At the r²SCAN level, Pd₄PtBi₂ (#12) shows a 4d-projected local density of states at the Fermi level per eV per palladium atom of 0.27, a 5d-projected local density of states at the Fermi level per eV per platinum atom of 0.35, a 6s-projected local density of states at the Fermi level per eV per bismuth atom of 0.063 and a 6p-projected local density of states at the Fermi level per eV per bismuth atom of 0.41. At the r²SCAN level, La₂Ag₃InAl₄ (#115) shows a real relative permittivity (n² − k²) at 633 nm of -0.01 and an Im(ε) at 633 nm of 21. According to r2SCAN+rVV10, HgPuO₂(TeO₃)₂ (#12) has a m_h* (∥ b) of 8.0 m₀, a hole effective mass perpendicular to the bc plane of 32 m₀ and a hole effective mass along c of 38 m₀. At the r²SCAN level, VWMo (I4mm) shows a bulk modulus of 265 GPa. At the r²SCAN level, Fe2NiAu (P4/mmm) shows an elastic constant C11 of 239 GPa, an elastic constant C12 of 173 GPa, an elastic constant C13 of 125 GPa, an elastic constant C33 of 289 GPa, an elastic constant C44 of 96.8 GPa and an elastic constant C66 of 146 GPa. According to r²SCAN, NaCuPaS₃ (#63) has a S 3p-band center vs. VBM (occupied states) of -4.03 eV. At the r2SCAN+rVV10 level, Bi₁₀Se₃ (#166) shows a color coordinate L* of 84, a redness (a*) of -2, a CIE b* of -4 and a C*_ab of 4. According to r²SCAN, Sc₆AuGa₅ (#65) has a mean Bader atomic volume of scandium of 12.0 Å^3, a mean Bader atomic volume of gold of 28.4 Å^3 and a mean Bader atomic volume of gallium of 25.2 Å^3. At the r2SCAN+rVV10 level, C₈H₅FeNO₂S (#11) shows a calculated smallest direct band-gap energy E_g,dir of 2.58 eV. According to r²SCAN, Zr₃NbAl₁₂ (#99) has a cell volume per atom of 17 A^3/atom. According to r²SCAN, Na3DyBi2S6 (C2/m) has a CBM effective mass of 0.61 m₀. According to r²SCAN, Sc₃NTe₃ (#14) has an energy offset between the first and second valence bands of 0.17 eV. According to r2SCAN+U, Na₂BaFeV₂O₈ (#12) has a mean Bader atomic volume of sodium of 9.1 Å^3, a mean Bader atomic volume of barium of 23.3 Å^3, a mean Bader atomic volume of iron of 9.1 Å^3, a mean Bader atomic volume of vanadium of 7.3 Å^3 and a mean Bader atomic volume of oxygen of 15.8 Å^3. According to r²SCAN, La₂TiVN₅ (#36) has a CBM effective mass of 0.74 m₀. At the r2SCAN+U level, CaCrO(AsO4) (C2/c) shows an E_hull of 45 meV/atom and a density ρ of 4.31 g/cm³. At the r2SCAN+rVV10 level, La2AsP (R-3m) shows a cell volume per atom of 29 A^3/atom.